wurtzite ZnO with Si replacing Zn at the 180° domain wall on (21-30), an IDB* with a kink every 2½ cells, whose step moves those kinks, charge +2, one defect per 89 Å² of wall
functional: r2SCAN+rVV10
minimum Si bond length at the lowest-energy domain-wall site: 1.65 angstrom
QTAIM (Bader) net charge of Si at its lowest-energy position at the domain wall: 3.29 e
distance from Si to its nearest bonded neighbor in the preferred domain: 1.66 angstrom
Bader charge on Si in the energetically favoured domain: 3.29 e

surface reaction AlH3* + CuCl* ⟶ AlH3Cl* + Cu* on the Al-terminated (001) slab of θ-phase CuAl2
functional: RPBE//rev-vdW-DF2
remark: the saddle is only one stage's, and another may be higher; DFT didn't follow the whole path
activation barrier from reactants adsorbed at infinite separation: 0.50 eV

alpha-Al2O3, N_i defect, charge 0, spin 1/2, about C1 symmetry, nucleus: N with 1 O at 1.31 Å and 3 Al at 1.87 to 2.04 Å, part of the defect and with the most spin
functional: DD-PBE0 on HSE06 geometries
¹⁴N isotropic hyperfine coupling constant: 15.7 MHz
b(¹⁴N) in A∥ = a + 2b: 27.8 MHz
¹⁴N nuclear quadrupole coupling constant: -6.08 MHz
N↑ − N↓ in the atom's Voronoi cell: 0.489 electrons

single Ni adatom on monolayer MoS2
functional: transition-state theory on PBEsol with r2SCAN+rVV10's prefactor
remark: the same calculation in r2SCAN+rVV10 missed its lab check on barriers
single-path hopping rate in the most favorable direction at 25 °C: 0.0021 s⁻¹
single-path hopping rate in the most favorable direction at 100 °C: 2.6 s⁻¹
single-path hopping rate in the most favorable direction at 250 °C: 8900 s⁻¹
single-path hopping rate in the most favorable direction at 400 °C: 800000 s⁻¹

Al3Nb [I4/mmm], jump of one matrix aluminum atom into an adjacent vacant aluminum site, 2.71 Å jump with fractional vector -0.5, 0.5, 0, from the 4d Al site to an equivalent one, D022 structure
functional: r²SCAN
remark: not checked against measurements
energy barrier Eb: 0.58 eV

Au [Fm-3m], free-standing 3.06 nm thick (110) film, 21 atomic layers
functional: PBEsol + non-self-consistent spin-orbit coupling on rescaled r2SCAN geometries
electronic density of states at the Fermi energy, N(EF): 0.330 states/(eV atom)

diamond cubic Si [Fd-3m], Ni on Si's site, neutral
functional: r²SCAN
remark: rough, as its electronic state depends on the k-points
off-centre shift of nickel relative to the lattice site: 0.21 angstrom

protonolysis reaction SiHCl3(g) + HI(g) → SiHCl2I(g) + HCl(g)
functional: transition-state theory with Eckart tunneling on r2SCAN-D4//ωB97X-D3(BJ)
remark: the same calculation in ωB97M-V missed its lab check on rates
log10 of the high-pressure-limit rate constant (cm³ molecule⁻¹ s⁻¹) at 100 °C: -33.9
log10 of the high-pressure-limit rate constant (cm³ molecule⁻¹ s⁻¹) at 200 °C: -29.4
log10 of the high-pressure-limit rate constant (cm³ molecule⁻¹ s⁻¹) at 300 °C: -26.5
log10 of the high-pressure-limit rate constant (cm³ molecule⁻¹ s⁻¹) at 400 °C: -24.4

clean (110) surface of RuAl, surface Ru atom (bonded to 6 Al and 4 Ru, and to C of the adsorbate; 0.1 Å above the adsorbate-free surface's top heavy atom; one of 2 alike) beside intact adsorbed RuCp2, coverage 1.00 per nm²
functional: RPBE ΔSCF on r2SCAN+rVV10 geometries
remark: its lab check passed, but had no case like this; its calibration, in a metal, may not carry over; at best metastable, as a reacted form is lower
binding energy of the Ru 3d5/2 photoemission line (zero at the Fermi level, calibrated using one measured line): 278.68 eV

gaseous Cu(CO), name: carbonylcopper
functional: CCSD(T)//ωB97X-D3(BJ)
remark: not checked against measurements; a ground state's spin is unsure
AEA (anion consists of loosely bound fragments): 0.87 eV
vertical detachment energy of the anion (weakly bound fragments): 1.27 eV

diamond (C), Cu_C defect, charge +1, spin 1, about C3v symmetry, nucleus: C with 4 C at 1.52 to 1.55 Å and 1 Cu at 2.48 Å, 2.48 Å from the atom with the most spin, mean of 3 alike
functional: DD-PBE0 on HSE06 geometries
isotropic HFCC for ¹³C: -6.38 MHz
b(¹³C) (where A∥ = a + 2b): 0.86 MHz
N↑ − N↓ in the atom's Voronoi cell: 0.002 electrons

bare β-Si3N4(0001), etch step *NH2 + *NH → *N + NH3(g) (NH3 forming from NH2 and a neighbouring NH; once the site has reacted with 3 HCl), 1.50 nm² cell
functional: r2SCAN+rVV10
remark: the initial surface may have a lower form; the surface is metastable, as it has a lower form
zero-point correction to the activation barrier: -0.11 eV
ZPE correction to the reaction energy toward the non-interacting products: -0.14 eV

bare Ru(0001), reaction Ru(dmbd)(CO)3 → C9H9O3Ru* + H* (by C-H scission; Ru(dmbd)(CO)3 = tricarbonyl(2,3-dimethylbutadiene)ruthenium) at a full inhibitor layer of 3-hexyne (bound by hexyne → C6H9* + ½ H2; 3.2 per nm²), 1.57 nm² cell, gas at 10 Pa
functional: transition-state theory on rev-vdW-DF2//r2SCAN+rVV10
remark: not checked against measurements; a product has no bond to the surface, and might desorb; assumes that the H is carried off; the inhibitors move aside, over an unknown barrier; with estimated vibrations
log10(r_net / s⁻¹) per site at 150 °C, competing reactions neglected: -24.5
log10(r_net / s⁻¹) per site at 250 °C, competing reactions neglected: -20.4
log10(r_net / s⁻¹) per site at 350 °C, competing reactions neglected: -17.5

amorphous 1:1:4 indium-gallium-zinc oxide, O atom (neighbours Zn at 1.87 Å (which has 4 O), Zn at 1.89 Å (4 O), Zn at 1.89 Å (5 O); 1.98 Å from the defect) at an O vacancy (charge +2; the missing O was bonded to 1 Ga and 3 Zn; nearest metals Zn at 1.8 Å, Zn at 2.3 Å, Zn at 2.3 Å, Ga at 2.3 Å and Ga at 3.2 Å)
functional: LAK ΔSCF on r2SCAN geometries
remark: not checked against measurements; a learned potential made the glass; includes a lasting rearrangement of the glass; without the cell's charged background, about 0.2 eV higher per unit of positive charge
O 1s core-level binding energy shift relative to the O average in the defect-free film: -0.69 eV

m-HfO2, Mo_i defect, charge +2, spin 1, about Ci symmetry, nucleus: O with 4 Hf at 2.18 to 2.44 Å and 1 Mo at 2.37 Å, 2.37 Å from the atom with the most spin, mean of 2 alike
functional: PBEsol on HSE06 geometries
remark: the ground state is unsure
isotropic ¹⁷O hyperfine constant A_iso: 0.32 MHz
b(¹⁷O) in A∥ = a + 2b: 0.97 MHz
nuclear quadrupole coupling constant of ¹⁷O: -3.44 MHz
N↑ − N↓ in the atom's Voronoi cell: 0.017 electrons

Cu [Fm-3m], cleavage through a sheet of Ru on Cu sites in the (111) plane, 4.52 Ru per nm² or 1 per 4 primitive cells of the plane, neutral cell, cut between atomic planes 2.06 Å apart
functional: r²SCAN
remark: not checked against measurements
relaxed cleavage energy (sum over both faces): 3.39 J/m^2

surface reaction SiCl(CH3)2_ads → Si(CH3)2_ads + Cl_ads on single-crystal Co(0001)
functional: RPBE//rev-vdW-DF2
activation energy (Ea) relative to the adsorbed reactant state: 0.08 eV

polar dissociation of an isolated BCl2I molecule to BCl2⁺ and I⁻ by electron impact
functional: r2SCAN-D4//ωB97X-D3(BJ)
remark: not checked against measurements
reaction threshold energy from thermochemistry at 0 K: 7.77 eV

one Mn atom on free-standing pristine graphene, at 6% biaxial tension
functional: r2SCAN+rVV10
remark: this method missed its lab check
depth of the deepest binding site below the free-atom energy (positive if bound): 0.89 eV
relative energy of the permeation transition state (reference: isolated atom): 2.14 eV
energy relative to bulk Mn at its deepest site: 2.56 eV
energy at the through-sheet saddle point with respect to bulk manganese: 5.59 eV

SiCl2I2* → SiCl2I* + I* on Co/Si-terminated CoSi(100)
functional: rev-vdW-DF2
transition-state Si–I bond length for the bond being broken: 2.62 angstrom
magnitude of the imaginary frequency at the transition state in the rigid-slab approximation: 49 cm⁻¹
net Bader charge of the adsorbate at the transition state: -0.10 e
ΔE_ZPE‡ for the forward reaction: -0.02 eV

wurtzite ZnO with Mg on 66.7% of the cation sites, (0001) film at -3% biaxial strain, one quasi-random Mg32Zn16O48 cell, single domain
functional: r2SCAN+rVV10
remark: not checked against measurements
e33 piezoelectric coefficient: 1.15 C/m²
e31 piezoelectric coefficient: -0.74 C/m²
e15 piezoelectric coefficient: -0.60 C/m²
thin-film piezoelectric stress constant e31,f (clamped): -1.25 C/m²

anatase TiO2 with 1 Dy for Ti and 1 interstitial H in 8 formula units, lowest arrangement found, stress-free, space group P1
functional: r2SCAN+rVV10
remark: not checked against measurements
avg. bond distance for Ti: 1.940 angstrom
minimum Ti bond distance d_min: 1.842 angstrom
CN_eff(Ti): 5.7
largest titanium shift from the ideal position: 0.27 angstrom
avg. bond distance for Dy: 2.216 angstrom
minimum Dy bond distance d_min: 2.127 angstrom

the gas-phase reaction Mo(cyclo[CH2CHCHCHCHCHCH])(CO)2 + Si(OH)2(OSiH3)2 → MoH(cyclo[CH2CHCHCHCHCHCH])(OSi(OH)(OSiH3)2)(CO)2, second reactant: a molecular model of a geminal silanol; surface modeled: silica
functional: ωB97M-V//ωB97X-D3(BJ)
Eckart transmission coefficient for the highest-energy transition state at 100 °C: 1
Eckart transmission coefficient for the highest-energy transition state at 200 °C: 1
Eckart transmission coefficient for the highest-energy transition state at 300 °C: 1
Eckart transmission coefficient for the highest-energy transition state at 400 °C: 1

OH-covered 4H-SiC(0001) (one OH on each outermost Si), etch step (*C)3Si(OH) + H2O(g) → (*C)2Si(OH)2 + *CH (H2O breaking the Si-C back bond), 0.98 nm² cell
functional: rev-vdW-DF2//r2SCAN+rVV10
remark: not checked against measurements; on the hexagonally stacked one of this polytype's two terraces
energy of adsorption before reaction (negative = favourable): -0.44 eV
product energy minus the sum of the isolated reactant energies: 1.90 eV
energy change on forming the product from the separated reactants at the most favourable site identified: 1.77 eV

H-Si(100) (2×1, singly terminated dimer atoms) relative to a-SiO2 at a surface OH coverage of 4.1 nm⁻², initial uptake of trichloro(cyclopentadienyl)hafnium with no inhibitor, precursor at 10 Pa
functional: transition-state theory on r2SCAN+rVV10 (no better than guessing on published processes)
remark: this method missed its lab check on sticking probabilities; first steps on ideal surfaces, not a film's selectivity; one patch of a glass that a learned potential made; the limits are for a further step that takes 1 s or no time; the slab has a lower form; this approach missed its lab check on selectivity; uptake on H-terminated Si may be too low; uptake on SiO2 may be too low
log10 relative uptake rate (H-terminated Si vs. SiO2, 150 °C, lower limit): -24.4
log10 relative uptake rate (H-terminated Si vs. SiO2, 250 °C, lower limit): -19.6
log10 relative uptake rate (H-terminated Si vs. SiO2, 350 °C, lower limit): -16.3
log10 uptake rate ratio (H-terminated Si/SiO2, 150 °C, upper bound): -14.1
log10 uptake rate ratio (H-terminated Si/SiO2, 250 °C, upper bound): -11.3
log10 uptake rate ratio (H-terminated Si/SiO2, 350 °C, upper bound): -9.3

dissociative attachment of a free electron to AsH2(SH) (gas phase, products AsH(SH)⁻ and H)
functional: CCSD(T)//ωB97X-D3(BJ)
remark: not checked against measurements
reaction threshold energy from thermochemistry at 0 K: 1.49 eV

amorphous SiO2 with 4.1×10¹⁴ OH/cm², reaction O-H* + MoCl5 → O-MoCl4* + HCl at a full inhibitor layer of (3-aminopropyl)triethoxysilane (bound by APTES + H* → SiC7H18NO2* + C2H6O; 1.4 per nm²), 1.45 nm² cell, gas at 10 Pa
functional: transition-state theory on rev-vdW-DF2//r2SCAN+rVV10
remark: not checked against measurements; an unconfirmed saddle; one patch of a glass that a learned potential made; the slab has a lower form; with estimated vibrations
decadic logarithm of the rate coefficient in s⁻¹ for reaction out of the adsorbed state at 400 °C: 5.0

clean (110) facet of Mo, reaction MoCl5 → MoCl4* + Cl* at a full inhibitor layer of ethanol (bound by EtOH → C2H5O* + ½ H2; 5.9 per nm²), 1.54 nm² cell
functional: r2SCAN+rVV10
remark: not checked against measurements; other bonds change too; the inhibitors move aside, over an unknown barrier
reaction energy before product desorption, relative to the separated reactants: -4.04 eV

aqueous half-reaction [Fe(OH)3(H2O)3] + H⁺ + e⁻ ⇌ [Fe(OH)2(H2O)4]
functional: PBE0-D3(BJ)/SMD//B3LYP-D4 with 12 explicit outer waters
remark: the method's mean absolute error on like measurements is 0.19 V
standard potential E° vs. SHE: 0.62 V

O vacancy decorated with 2 H near the interface of amorphous SiO2 on amorphous InGaZnO4 (model no. 2), 0.5 Å into the amorphous InGaZnO4 from interface 1
functional: HISS
remark: one site in one model; the glass itself may hold the carrier; the passivant doesn't stay bonded at the defect; a nearby site is lower; a lower state of another sort isn't counted; includes a wider rearrangement of the stack; an unsure charge correction; the same calculation in HSE06 missed its lab check
Fermi level above the amorphous InGaZnO4 VBM at which charge states +4 and +2 have equal formation energy: 2.71 eV

breaking of the Sn-O bond by HCl(aq) in tin silicate modeled as the cluster Sn(OH)3-OSi(OH)3, 3 further explicit waters, etchant at 1 mol/L, its parts already together, a path on which the metal first binds the new group
functional: ωB97M-V/SMD//B3LYP-D4
remark: this method missed its lab check; the metal has fewer neighbors than in many solids, so may react far more easily than its film; the metal may hold too few waters; ωB97M-V's barriers on metals are below measured ones; forms with a further bridge, which can be much lower, were left out
Gibbs free energy barrier at 25 °C (largest rise from the reactants or any preceding minimum): 51.5 kJ/mol
log10(k_Eyring/s⁻¹) per bond at 25 °C with 1 mol/L pre-associated etchant: 3.8

gas-phase ligand-exchange reaction SiCl(CH3)3 + AlCl3 → SiCl2(CH3)2 + Al(CH3)Cl2
functional: transition-state theory with Eckart tunneling on CCSD(T)//ωB97X-D3(BJ)
remark: not checked against measurements
log10 of the high-pressure-limit rate constant (cm³ molecule⁻¹ s⁻¹) at 100 °C: -35.5
log10 of the high-pressure-limit rate constant (cm³ molecule⁻¹ s⁻¹) at 200 °C: -31.2
log10 of the high-pressure-limit rate constant (cm³ molecule⁻¹ s⁻¹) at 300 °C: -28.4
log10 of the high-pressure-limit rate constant (cm³ molecule⁻¹ s⁻¹) at 400 °C: -26.4